Simulation summary

AM05 gives a neutral hafnium-on-tantalum antisite (HfTa) in TaHfC₂ in P4/mmm, tetragonal (32-site supercell) a DOS within ~0.4 eV of EF of 0.229 states/eV per atom.